crystal; space group; method; result
IrSI; F-43m; DFT (r2SCAN); net moment 0.0 μB/atom
BeRh2SiO6; P-6m2; DFT (r2SCAN); "density 6.00 g/cm³; cohesive energy 5.21 eV/atom"